DFT results

Cu substituting for Ni at the Σ7 (321)[-111] symmetric tilt grain boundary in CsCl-type NiAl, substitutional at the most open Ni site, one solute per 0.92 nm²
functional: r2SCAN meta-GGA
remark: not checked against measurements
ΔE_seg from a substitutional site in bulk NiAl (negative = attractive): -0.29 eV